Calculated properties

β-CaB₂H₈ in P4₂/m, substitutional Y impurity at the Ca site (Y_Ca), 1 of 4 replaced / r2SCAN / total spin magnetic moment of the cell 1 μ_B / largest local spin magnetic moment μ_spin 0.282 μ_B
monoclinic CdK₂Cl₄ in C2/m, (100) surface, 5.7 Å thick film / HSE06+BSE / binding energy E_b of the lowest-energy direct exciton 2.064 eV / E_opt (first bright exciton) 3.420 eV